Calculated properties

Zr2Mo3Si4 (P2_1/c, #14), neutral molybdenum on the zirconium site (MoZr), 36-atom host supercell, chemical potentials taken from the elemental phases by PET-OMAD-S (machine-learned potential) -> energy of formation 2.33 eV